Task: estimate the DFT (r2SCAN) result for ScAlB₄ in No. 65.
Answer: PDOS(E_F) of scandium 3d orbitals per eV per atom of Sc 0.38, PDOS(E_F) of aluminum 3p orbitals per eV per atom of Al 0.042 and PDOS(E_F) of boron 2p orbitals per eV per atom of B 0.082

Task: estimate the DFT (r2SCAN) result for NdPdZn in No. 189.
Answer: PDOS(E_F) of neodymium 5d orbitals per eV per atom of Nd 1.03, PDOS(E_F) of palladium 4d orbitals per eV per atom of Pd 0.15 and PDOS(E_F) of zinc 3d orbitals per eV per atom of Zn 0.007

Q: What does DFT (r2SCAN) give for Ag₈Au₂Sn in No. 12?
A: The PDOS(E_F) of silver 4d orbitals per eV per atom of Ag is 0.045, the PDOS(E_F) of gold 5d orbitals per eV per atom of Au is 0.065, the PDOS(E_F) of tin 5s orbitals per eV per atom of Sn is 0.084 and the PDOS(E_F) of tin 5p orbitals per eV per atom of Sn is 0.60.

Q: What does DFT (r2SCAN) give for MgGa4Al in C2/m?
A: The PDOS(E_F) of gallium 4s orbitals per eV per atom of Ga is 0.080, the PDOS(E_F) of gallium 4p orbitals per eV per atom of Ga is 0.32 and the PDOS(E_F) of aluminum 3p orbitals per eV per atom of Al is 0.22.

Q: What does DFT (r2SCAN) give for TaMo₃ in No. 11?
A: The PDOS(E_F) of tantalum 5d orbitals per eV per atom of Ta is 0.30 and the PDOS(E_F) of molybdenum 4d orbitals per eV per atom of Mo is 0.33.

Task: estimate the DFT (r2SCAN) result for MnIrPtGa in No. 119.
Answer: PDOS(E_F) of manganese 3d orbitals per eV per atom of Mn 0.15, PDOS(E_F) of iridium 5d orbitals per eV per atom of Ir 0.26, PDOS(E_F) of platinum 5d orbitals per eV per atom of Pt 0.14, PDOS(E_F) of gallium 4s orbitals per eV per atom of Ga 0.011 and PDOS(E_F) of gallium 4p orbitals per eV per atom of Ga 0.13

Task: estimate the DFT (r2SCAN) result for MgTi₄Ir₅ in No. 123.
Answer: PDOS(E_F) of titanium 3d orbitals per eV per atom of Ti 0.91 and PDOS(E_F) of iridium 5d orbitals per eV per atom of Ir 0.29

Task: estimate the DFT (r2SCAN) result for mooihoekite (Cu₉Fe₉S₁₆).
Answer: PDOS(E_F) of copper 3d orbitals per eV per atom of Cu 0.072, PDOS(E_F) of iron 3d orbitals per eV per atom of Fe 0.72 and PDOS(E_F) of sulfur 3p orbitals per eV per atom of S 0.10

Task: estimate the DFT (r2SCAN) result for TaV₅Ru₆ in No. 65.
Answer: PDOS(E_F) of tantalum 5d orbitals per eV per atom of Ta 0.50, PDOS(E_F) of vanadium 3d orbitals per eV per atom of V 1.49 and PDOS(E_F) of ruthenium 4d orbitals per eV per atom of Ru 0.63

Q: What does DFT (r2SCAN) give for Dy₁₁In₆Si₄ in No. 139?
A: The PDOS(E_F) of dysprosium 5d orbitals per eV per atom of Dy is 0.53, the PDOS(E_F) of indium 5s orbitals per eV per atom of In is 0.024, the PDOS(E_F) of indium 5p orbitals per eV per atom of In is 0.43 and the PDOS(E_F) of silicon 3p orbitals per eV per atom of Si is 0.14.

Task: estimate the r2SCAN+rVV10 result for La₄IrPtSe₂ in No. 10.
Answer: PDOS(E_F) of lanthanum 5d orbitals per eV per atom of La 0.86, PDOS(E_F) of lanthanum 4f orbitals per eV per atom of La 0.097, PDOS(E_F) of iridium 5d orbitals per eV per atom of Ir 0.13, PDOS(E_F) of platinum 5d orbitals per eV per atom of Pt 0.074 and PDOS(E_F) of selenium 4p orbitals per eV per atom of Se 0.20

Q: What does DFT (r2SCAN) give for TcOs in No. 187?
A: The PDOS(E_F) of technetium 4d orbitals per eV per atom of Tc is 0.73 and the PDOS(E_F) of osmium 5d orbitals per eV per atom of Os is 0.52.

Task: estimate the DFT (r2SCAN) result for HoPt₂In in No. 194.
Answer: PDOS(E_F) of holmium 5d orbitals per eV per atom of Ho 0.59, PDOS(E_F) of platinum 5d orbitals per eV per atom of Pt 0.23, PDOS(E_F) of indium 5s orbitals per eV per atom of In 0.047 and PDOS(E_F) of indium 5p orbitals per eV per atom of In 0.77

Task: estimate the DFT (r2SCAN) result for MgCuAgAu in F-43m.
Answer: PDOS(E_F) of copper 3d orbitals per eV per atom of Cu 0.086, PDOS(E_F) of silver 4d orbitals per eV per atom of Ag 0.034 and PDOS(E_F) of gold 5d orbitals per eV per atom of Au 0.056

Q: What does DFT (r2SCAN) give for NbRhIrZn in No. 119?
A: The PDOS(E_F) of niobium 4d orbitals per eV per atom of Nb is 0.47, the PDOS(E_F) of rhodium 4d orbitals per eV per atom of Rh is 0.29, the PDOS(E_F) of iridium 5d orbitals per eV per atom of Ir is 0.25 and the PDOS(E_F) of zinc 3d orbitals per eV per atom of Zn is 0.010.

Q: What does DFT (r2SCAN) give for SrPdAu in No. 12?
A: The PDOS(E_F) of strontium 4d orbitals per eV per atom of Sr is 0.32, the PDOS(E_F) of palladium 4d orbitals per eV per atom of Pd is 0.21 and the PDOS(E_F) of gold 5d orbitals per eV per atom of Au is 0.072.

Task: estimate the DFT (r2SCAN) result for MoCrNiRu in No. 47.
Answer: PDOS(E_F) of molybdenum 4d orbitals per eV per atom of Mo 0.49, PDOS(E_F) of chromium 3d orbitals per eV per atom of Cr 0.75, PDOS(E_F) of nickel 3d orbitals per eV per atom of Ni 0.40 and PDOS(E_F) of ruthenium 4d orbitals per eV per atom of Ru 0.53

Q: What does DFT (r2SCAN) give for Y₂Ta₄Zn₃N₃ in No. 15?
A: The PDOS(E_F) of yttrium 4d orbitals per eV per atom of Y is 0.75, the PDOS(E_F) of tantalum 5d orbitals per eV per atom of Ta is 0.73, the PDOS(E_F) of zinc 3d orbitals per eV per atom of Zn is 0.019 and the PDOS(E_F) of nitrogen 2p orbitals per eV per atom of N is 0.093.

Task: estimate the DFT (r2SCAN) result for MgPd₆Si₄ in No. 187.
Answer: PDOS(E_F) of palladium 4d orbitals per eV per atom of Pd 0.17 and PDOS(E_F) of silicon 3p orbitals per eV per atom of Si 0.38

Q: What does DFT (r2SCAN) give for V₅Ga₂Ge in No. 140?
A: The PDOS(E_F) of vanadium 3d orbitals per eV per atom of V is 0.45, the PDOS(E_F) of gallium 4s orbitals per eV per atom of Ga is 0.005, the PDOS(E_F) of gallium 4p orbitals per eV per atom of Ga is 0.092, the PDOS(E_F) of germanium 4s orbitals per eV per atom of Ge is 0.004 and the PDOS(E_F) of germanium 4p orbitals per eV per atom of Ge is 0.074.

Q: What does DFT (r2SCAN) give for Mg₅Rh₄Au in No. 123?
A: The PDOS(E_F) of rhodium 4d orbitals per eV per atom of Rh is 0.52 and the PDOS(E_F) of gold 5d orbitals per eV per atom of Au is 0.036.

Task: estimate the DFT (r2SCAN) result for CaNiGe3 in Cmmm.
Answer: PDOS(E_F) of calcium 3d orbitals per eV per atom of Ca 0.27, PDOS(E_F) of nickel 3d orbitals per eV per atom of Ni 0.40, PDOS(E_F) of germanium 4s orbitals per eV per atom of Ge 0.027 and PDOS(E_F) of germanium 4p orbitals per eV per atom of Ge 0.26

Q: What does DFT (r2SCAN) give for Mg₁₇RhZn₁₁ in No. 8?
A: The PDOS(E_F) of rhodium 4d orbitals per eV per atom of Rh is 0.38 and the PDOS(E_F) of zinc 3d orbitals per eV per atom of Zn is 0.005.

Task: estimate the DFT (r2SCAN) result for WNiPt in No. 44.
Answer: PDOS(E_F) of tungsten 5d orbitals per eV per atom of W 0.73, PDOS(E_F) of nickel 3d orbitals per eV per atom of Ni 0.45 and PDOS(E_F) of platinum 5d orbitals per eV per atom of Pt 0.26

Task: estimate the DFT (r2SCAN) result for Y3Pd3Ag2 in P63/mcm.
Answer: PDOS(E_F) of yttrium 4d orbitals per eV per atom of Y 1.02, PDOS(E_F) of palladium 4d orbitals per eV per atom of Pd 0.14 and PDOS(E_F) of silver 4d orbitals per eV per atom of Ag 0.086

Q: What does DFT (r2SCAN) give for Ti₃Pt₃Zn₂ in No. 71?
A: The PDOS(E_F) of titanium 3d orbitals per eV per atom of Ti is 0.75, the PDOS(E_F) of platinum 5d orbitals per eV per atom of Pt is 0.16 and the PDOS(E_F) of zinc 3d orbitals per eV per atom of Zn is 0.009.

Task: estimate the DFT (r2SCAN) result for PtZn3 in Pmmn.
Answer: PDOS(E_F) of platinum 5d orbitals per eV per atom of Pt 0.21 and PDOS(E_F) of zinc 3d orbitals per eV per atom of Zn 0.007

Task: estimate the DFT (r2SCAN) result for AlTi4S8 in R-3m.
Answer: PDOS(E_F) of aluminum 3p orbitals per eV per atom of Al 0.016, PDOS(E_F) of titanium 3d orbitals per eV per atom of Ti 0.78 and PDOS(E_F) of sulfur 3p orbitals per eV per atom of S 0.058

Task: estimate the DFT (r2SCAN) result for Fe7Co in Immm.
Answer: PDOS(E_F) of iron 3d orbitals per eV per atom of Fe 0.55 and PDOS(E_F) of cobalt 3d orbitals per eV per atom of Co 0.22

Q: What does DFT (r2SCAN) give for ZrNiIrIn in F-43m?
A: The PDOS(E_F) of zirconium 4d orbitals per eV per atom of Zr is 0.13, the PDOS(E_F) of nickel 3d orbitals per eV per atom of Ni is 0.25, the PDOS(E_F) of iridium 5d orbitals per eV per atom of Ir is 0.14, the PDOS(E_F) of indium 5s orbitals per eV per atom of In is 0.008 and the PDOS(E_F) of indium 5p orbitals per eV per atom of In is 0.058.

Q: What does DFT (r2SCAN) give for Zr5AuSb3 in P63/mcm?
A: The PDOS(E_F) of zirconium 4d orbitals per eV per atom of Zr is 0.57, the PDOS(E_F) of gold 5d orbitals per eV per atom of Au is 0.096, the PDOS(E_F) of antimony 5s orbitals per eV per atom of Sb is 0.009 and the PDOS(E_F) of antimony 5p orbitals per eV per atom of Sb is 0.074.

Q: What does DFT (r2SCAN) give for NiAuSe4 in P2/m?
A: The PDOS(E_F) of nickel 3d orbitals per eV per atom of Ni is 0.26, the PDOS(E_F) of gold 5d orbitals per eV per atom of Au is 0.055 and the PDOS(E_F) of selenium 4p orbitals per eV per atom of Se is 0.26.